Simulation summary

Calculations on ScZr3N4 (#221) with r2SCAN yield a r2SCAN electron-phonon resistivity at room temperature in the lowest-resistivity direction of 12.72 μΩ-cm, a ratio of the largest to the smallest principal resistivity calculated with r2SCAN of 1.00, a Ziman resistivity ρ_e-ph at T = 77 K (r²SCAN) of 0.96 μΩ-cm, a temperature coefficient of the phonon-limited resistivity at room temperature in r2SCAN of 0.446 % per K, a Drude relaxation time at room temperature (r2SCAN) of 6.5 fs and an unscreened plasma frequency ω_p from the r²SCAN functional of 7.72 eV.

Calculations on DyNi6Si4 (#187) with r2SCAN yield a shear modulus of elasticity of 81 GPa and a modulus of elasticity of 212 GPa.

With r2SCAN+rVV10, we obtain for LiHgBr3 (Pnma) an E_form of -1.0 eV atom⁻¹.

Calculations on ScPd3Sn (Cmcm) with r2SCAN yield an E_form of -0.8 eV atom⁻¹.